With r2SCAN + spin-orbit coupling, we obtain for C8H8N2S [P-1, #2] a valence spin splitting of 0.00 meV, a valence spin splitting coefficient α of 0.00 eV Å, a conduction spin splitting of 0.00 meV and a conduction spin splitting coefficient α of 0.00 eV Å. Calculations on CsNaCdS2 [I-4m2] with r2SCAN + spin-orbit coupling yield a valence spin splitting of 0.00 meV and a conduction spin splitting of 0.00 meV. Calculations on Ba3LaV3O12 [Cm, #8] with r2SCAN + spin-orbit coupling yield a valence spin splitting of 0.00 meV, a valence spin splitting coefficient α of 0.05 eV Å and a conduction spin splitting of 0.00 meV. Calculations on CaB9N [R-3m, #166] with r2SCAN + spin-orbit coupling yield a valence spin splitting of 0.00 meV, a valence spin splitting coefficient α of 0.00 eV Å, a conduction spin splitting of 0.00 meV and a conduction spin splitting coefficient α of 0.00 eV Å. Calculations on Zr3O3N2 [Cm] with r2SCAN + spin-orbit coupling yield a valence spin splitting of 8 meV and a conduction spin splitting of 0.00 meV. Calculations on Ra3Y4O9 [R32, #155] with r2SCAN + spin-orbit coupling yield a valence spin splitting of 0.00 meV and a conduction spin splitting of 0.00 meV. With r2SCAN + spin-orbit coupling, we obtain for SrPdF4 [I4/mcm] a valence spin splitting of 0.00 meV, a valence spin splitting coefficient α of 0.00 eV Å, a conduction spin splitting of 0.00 meV and a conduction spin splitting coefficient α of 0.00 eV Å. Calculations on C11H11NO6 [P-1, #2] with r2SCAN + spin-orbit coupling yield a valence spin splitting of 0.00 meV, a valence spin splitting coefficient α of 0.00 eV Å, a conduction spin splitting of 0.00 meV and a conduction spin splitting coefficient α of 0.00 eV Å. With r2SCAN + spin-orbit coupling, we obtain for Li3In(AsO4)2 [C2/m] a valence spin splitting of 0.00 meV, a valence spin splitting coefficient α of 0.00 eV Å, a conduction spin splitting of 0.00 meV and a conduction spin splitting coefficient α of 0.00 eV Å. Calculations on Lu2CBr2 [R-3m] with r2SCAN + spin-orbit coupling yield a valence spin splitting of 0.00 meV, a valence spin splitting coefficient α of 0.00 eV Å, a conduction spin splitting of 0.00 meV and a conduction spin splitting coefficient α of 0.00 eV Å. With r2SCAN + spin-orbit coupling, we obtain for LiHfO(PO4) [C2/c] a valence spin splitting of 0.00 meV, a valence spin splitting coefficient α of 0.00 eV Å, a conduction spin splitting of 0.00 meV and a conduction spin splitting coefficient α of 0.00 eV Å. Calculations on RbKSbF5 [Cmcm] with r2SCAN + spin-orbit coupling yield a valence spin splitting of 0.00 meV, a valence spin splitting coefficient α of 0.00 eV Å, a conduction spin splitting of 0.00 meV and a conduction spin splitting coefficient α of 0.00 eV Å.